DFT results

* α-cristobalite SiO2(101) with 4.9 single silanols per nm², band of the Si-O stretch of OH bonded to Si (mixed with the bend of OH bonded to Si; motion of the slab's own bonds; 7 modes per cell) at the reacting site before the step O-SiMe3* + Al2Me6 → O-Al2Me5* + SiMe4 (earlier: SiMe3(NMe2) binds at O-H and loses NMe2 as HNMe2), 1.6 nm² cell: rev-vdW-DF2 bond length averaged over the stretching bonds 1.645 Å